With PBEsol, we obtain for Ti6CN5 (P-1) a density of states within about 0.4 eV of the Fermi level of 0.378 states/eV per atom.